Simulation summary

[PBEsol] α-cristobalite SiO2(101) slab bearing 4.9 single silanols (≡Si-OH) per square nanometer of surface, band of the O-H stretch of OH bonded to Hf (the 2nd highest in wavenumber of 3 such; one mode per cell) at the reacting site after the step O-Hf(C5H5)(OH)2* + H2O → O-Hf(OH)3* + CpH (earlier: HfCp(NMe2)3 binds at O-H and loses NMe2 as HNMe2, then H2O replaces the grafted group's NMe2 with OH, releasing HNMe2 (twice)), supercell cross-section 1.6 nm² (remark: not checked against measurements; the product may have lower forms; rough, from few k-points): integrated IR absorption intensity per cell, summed over both in-plane polarisations = 130 km/mol